Calculated properties

compound & symmetry & system & method & remark & result \\
\hline
Ir(acac)2* → Ir(acac)* + acac* on Ir(100) & - & acac: acetylacetonate & rev-vdW-DF2 & this method missed its lab check; the barrier may be far too high, as the path may not begin at the reactant's lowest pose & intrinsic activation energy of the surface step, from the adsorbed reactant 0.77 eV \\
gaseous ZnH(OSiMe3) & - & name: hydrido(trimethylsiloxo)zinc & binary-encounter-Bethe (BEB) theory on Hartree-Fock orbitals with an ωB97M-V threshold & this method missed its lab check & total electron-impact ionization cross section at the peak 16.5 Å² \\
VSi$_2$ & P6$_2$22 & isolated [2$\bar{1}$$\bar{1}$0] wire in vacuum, 0.97 nm in diameter,, periodic V$_9$Si$_{18}$ cell of 27 atoms, current parallel to the wire, at 300 K & RPBE on rescaled r2SCAN geometries & not checked against measurements; partly reconstructed from the ideal cut & ballistic quantum conductance at ΔE$_F$ = -0.2 eV 4.43 G₀; ballistic quantum conductance at ΔE$_F$ = -0.1 eV 4.15 G₀; ballistic quantum conductance at ΔE$_F$ = +0.1 eV 3.66 G₀; ballistic quantum conductance at ΔE$_F$ = +0.2 eV 2.90 G₀ \\
rhombohedral LaAlO$_3$ & - & manganese substituting for aluminum, net spin moment: 4 μB for charge 0, 5 μB for charge -1 & DD-r2SCAN + one-dimensional multiphonon theory with HSE06 coupling & depends on where the coupling is taken; such values missed their lab check badly, and real capture can be far faster & electron-capture cross section of the 0 charge state at room temperature, direct multiphonon process 2e-17 cm² \\